Compound	Space group	System	Functional	Result
GaLi2Rh	F-43m, #216	-	LDA	N(E) within ~0.2 eV of EF 0.331 states/eV per atom; average vF 7.733 10⁵ m/s
lithium metasilicate (Li2SiO3)	Cmc2_1, #36	(110) slab, 13.7 Å thick film	r2SCAN	electron affinity 2.00 eV